First-principles data

MnRb₂I₅Br [I4mm]; HSE06; net magnetic moment μ: 0.3 μB per atom
NiO [R-3m], -3% uniaxial strain along [1-100]; r2SCANh; net magnetic moment μ: 0.0 μB per atom
Ti2V3CN4 [P-6m2]; PBEsol+SOC; net magnetic moment μ: 0.1 μB per atom
CeZrPd2Sb2 [C2/m]; mBEEF; net magnetic moment μ: 0.0 μB per atom
MgDyAlPb2 [P3m1]; PBEsol+SOC; net magnetic moment μ: 0.9 μB per atom
InAg₂PdCo [P3m1], ε_biax = +1.6% in the (0001) plane; LDA; net magnetic moment μ: 0.4 μB per atom
Fe₆Ta₃ZrHf₂ [Cmmm]; r2SCAN; net magnetic moment μ: 0.3 μB per atom
MnLaSbO₆ [P312], (101̄0) plane strained biaxially by -3%, remaining dimensions unchanged; mBJ; net magnetic moment μ: 0.3 μB per atom
CrCu3 [Fm-3m]; LDA (remark: not the ground state); net magnetic moment μ: 0.8 μB per atom
Co₅Ta [Cmmm]; WC; net magnetic moment μ: 0.8 μB per atom
Pb₃CrSeTe₃ [R3m]; r2SCAN+rVV10; net magnetic moment μ: 0.5 μB per atom
B2 ZrCo; AM05 (remark: not the ground state); net magnetic moment μ: 0.2 μB per atom
PtCo₃N [Pm3̄m]; r2SCAN; net magnetic moment μ: 1.1 μB per atom
Co₆Ti₄ScLu [I4/mmm], at a pressure of 5 GPa; rVV10; net magnetic moment μ: 0.3 μB per atom
ordered Ni₂Sn₀.₅Si₀.₅O₄ [F4̄3m], at a pressure of 4 GPa; r2SCAN; net magnetic moment μ: 0.6 μB per atom
CrZrAs2 [P-3m1]; r2SCAN+rVV10; net magnetic moment μ: 0.0 μB per atom
CuGdO₂ [P6₃/mmc], at a pressure of 1.5 GPa; PBEsol; net magnetic moment μ: 1.8 μB per atom
MnSnF6 [Fm-3m]; MGGAC (remark: not the ground state); net magnetic moment μ: 0.6 μB per atom
L12 Fe3Ga [Pm-3m]; vdW-DF2; net magnetic moment μ: 1.7 μB per atom
Pt₄Ni [C2/m]; HSE06; net magnetic moment μ: 0.6 μB per atom
FeSb₂ [I4/mcm]; HSE06; net magnetic moment μ: 1.0 μB per atom
Ru₄FeMnTa₂ [I4/mmm]; HSE12s; net magnetic moment μ: 1.2 μB per atom
MoCrSn₂S₈ [P3m1]; WC (remark: not the ground state); net magnetic moment μ: 0.2 μB per atom
antiperovskite Mn3CuN [Pm-3m]; HSE06 (remark: not the ground state); net magnetic moment μ: 2.2 μB per atom
Ru6ZnGaSn4 [P6/mmm]; r2SCAN; net magnetic moment μ: 0.6 μB per atom
L12 Ni₃Mn [Pm3̄m], ε_biax = +0.8% in the (001) plane; HSE12s (remark: doubtful: the cell isn't fully relaxed); net magnetic moment μ: 1.7 μB per atom [experiment: unstrained Ni0.75Mn0.25 (Pm-3m): saturation moment per atom 1.02 μB (atomically ordered)]
Co2RhNi3Cd6 [Immm]; v2-sregTM; net magnetic moment μ: 0.2 μB per atom
Ru₄CrV₃ [Im3̄m]; r2SCAN; net magnetic moment μ: 0.6 μB per atom
Al₂Co₂Ti [I4/mmm]; LDA; net magnetic moment μ: 0.5 μB per atom
NiPd₂V [P4/mmm], using the VPd₂Au cell parameters; r2SCAN+rVV10; net magnetic moment μ: 0.8 μB per atom
CoSrO₂ [P3₁21]; SCAN+rVV10; net magnetic moment μ: 0.8 μB per atom
Cu₂Pd₂Pt₂FeCr [C222]; PBEsol (remark: not the ground state); net magnetic moment μ: 0.8 μB per atom